compound  symmetry  case  theory  remark  result  lab value
HfTa2Nb2C5  Imm2  -  GGA-PBEsol  -  lattice parameter a 3.163 Å; length of lattice vector b 4.475 Å; c lattice constant 15.82 Å; ρ 11.66 g/cc; mean NN distance 2.221 Å; minimum distance between any two atoms 2.203 Å  -
Ti2LiNaO4(010)  #12  4.4 Å thick layer  GGA-PBEsol  -  mean NN distance 1.977 Å; slab thickness between the outermost nuclei 3.488 Å; minimum distance between any two atoms 1.883 Å  -
Ag  #225  Hg substitutional, 1-in-27 replacement  GGA-PBE  -  lattice parameter a 4.160 Å; doped-site bond distance d_avg, averaged over the 12 nearest neighbours 2.966 Å; relative variation of the volume per atom 1.026 %  -
L12 Fe3Pt  Pm-3m  (111) surface, 8.5 Å film  GGA-PBE  -  electron spin polarization in an energy window around E_F -61.70 %; highest spin moment of any atom 2.761 μB  -
Sn2Si3C4Ge  #8  -  WC  -  electronic DOS in a window of about ±0.4 eV centered on the Fermi energy 0.097 states/eV per atom  -
CuPt-ordered InGaP2  R3m  (11-20) surface, 8.0 Å film  r²SCAN  -  electron affinity (EA) 3.91 eV  -
ThCr2Si2-type Ru2BaAs2(101)  -  11.9 Å thick layer  GGA-PBEsol  doubtful: it includes the strain energy of another functional's geometry  γ_surf 1.48 J/m^2  -
RhNb  -  slab model of the (110) surface, ≈8 Å thick, Rh → Ir substitution at the outermost Rh sites  GGA-PBEsol  -  work function φ 4.61 eV  -
wurtzite MgS(10-10)  #186  10.5 Å thick layer  WC  -  VBM depth below vacuum 6.43 eV  -
Al2CuTi3(001)  #10  6.8 Å thick layer  GGA-PBE  -  mean NN distance 2.619 Å; slab thickness between the outermost nuclei 4.622 Å; minimum distance between any two atoms 2.528 Å  -
Ag3InO2  #166  -  GGA-PBE  -  lattice parameter a 6.490 Å; c lattice constant 9.897 Å; ρ 6.491 g/cc; mean NN distance 2.139 Å; In–neighbour distance averaged over the 2 closest atoms 2.364 Å  -
Ta5NbN3  Cm  -  GGA-PBE  -  lattice parameter a 5.308 Å; length of lattice vector b 9.213 Å; c lattice constant 4.962 Å; ρ 14.23 g/cc; mean NN distance 2.157 Å; β angle of the conventional unit cell 90.06 deg  -
MoN  #156  neutral interstitial N, supercell of 36 atoms  GGA-PBEsol  -  maximum host-atom displacement 0.641 Å  -
HfSnO4(110)  #109  9.7 Å thick layer  GGA-PBE  -  γ_surf 1.18 J/m^2  -
Ni2RuSi6(001)  #71  5.8 Å thick layer  GGA-PBEsol  -  γ_surf 1.86 J/m^2  -
Sn2Ge2Hf3SiO16  #25  -  SevenNet-l3i5 (machine-learned potential)  -  highest zone-center phonon frequency of the computed cell 834.2 cm-1; energy of mixing ΔE_mix (reference states: SnGeSi2O8 and SnGeHf2O8, both in space group Imm2) 30.08 meV atom⁻¹  -
Mo2STe3  #156  Sb substituting for Te (site 3 of 3), 16.7% Sb-doped  PW91  doubtful  total magnetic moment per cell 0.001 μB; highest spin moment of any atom 0.001 μB  -
Ga2PBi(11-20)  #160  8.4 Å thick layer  MACE-MPA-0 (machine-learned potential)  -  γ_surf 0.33 J/m^2  -
Mg2PCl  R3m  Te substituting for Cl, under +1.2% of biaxial strain in the (0001) plane (on the ordered crystal's own axes), 1 in 7  GGA-PBE  -  lattice parameter a 4.302 Å; c lattice constant 20.50 Å; doped-site bond distance d_avg, averaged over the 4 nearest neighbours 2.816 Å; relative variation of the volume per atom 4.194 %  -
K3Cl2Br  P-6m2  neutral Br interstitial, 24-atom cell  PBE+D3(BJ)  -  calculated largest gap near E_F 3.148 eV; calculated E_gap (HOMO-LUMO) 0.000 eV  -
D019 WCo3  P63/mmc  (0001) surface, 8.1 Å film  GGA-PBEsol  -  electronic DOS in a window of about ±0.2 eV centered on the Fermi energy 0.965 states/eV per atom; electron spin polarization in an energy window around E_F -46.17 %; highest spin moment of any atom 0.610 μB  -
zinc blende SiGe(110)  #216  7.9 Å thick hydrogen-passivated film  r2SCAN+rVV10  -  electron affinity (EA) 3.27 eV  -
rutile HfO2(001)  -  8.1 Å thick layer  PW91  -  VBM depth below vacuum 5.27 eV  -
TiZrO4(100)  #51  7.8 Å thick layer  r2SCAN+rVV10  -  γ_surf 1.00 J/m^2  -
Ti4CN3  #166  neutral Ti-site vacancy (next to 3 C and 3 N), relative to the pure elements, supercell of 32 atoms  LDA  doubtful: it includes the strain energy of another functional's geometry  formation energy 6.30 eV  -
SnSi2CGe2(100)  #44  5.8 Å thick layer  rev-vdW-DF2  doubtful: it includes the strain energy of another functional's geometry  γ_surf 1.21 J/m^2  -
Al6TaTi  #123  Nb substituting for Ta, 1-in-4 replacement  r²SCAN  -  electronic DOS in a window of about ±0.4 eV centered on the Fermi energy 0.293 states/eV per atom  -
GaAgO2  #122  -  GGA-PBEsol  doubtful  electronic DOS in a window of about ±0.2 eV centered on the Fermi energy 0.039 states/eV per atom  -
ZrHf(10-10)  #166  6.4 Å thick layer  vdW-DF-cx  -  work function φ 3.79 eV  -
rock salt ScP(001)  -  8.0 Å thick layer  r²SCAN  -  calculated band gap E_g 0.00 eV  bulk ScP (Fm-3m): band gap = 1.1 eV
hexagonal perovskite NiRbCl3  -  Cr substituting for Ni, 1-in-6 replacement  GGA-PBEsol  doubtful  highest spin moment of any atom 2.759 μB  -
rock salt MgO(110)  -  4.5 Å thick layer  PBE+D3(BJ)  -  electron affinity (EA) 3.29 eV  MgO (Fm-3m): electron affinity = 1 eV